Computed values

When interstitial O near the SiO2/4H-SiC interfaces on both polar faces (model 3) (0.3 Å into the 4H-SiC from interface 1, the Si face, (0001), of 4H-SiC against SiO2, bonded to 2 Si at charge 0, bonded to 2 Si at charge -2) is calculated with HSE06 hybrid DFT (remark: one site in one model; a metastable level; its depth differs with its charge; this method missed its lab check), the thermodynamic transition level ε(-1/-2) relative to the 4H-SiC valence band maximum is 1.35 eV, the -1/-2 ionization level below the CBM of 4H-SiC is 1.78 eV, the E_t − E_v (-1/-2), a-SiO2 is 3.96 eV and the separation between the amorphous SiO2 conduction-band edge and the -1/-2 trap level, E_C − E_t is 3.51 eV.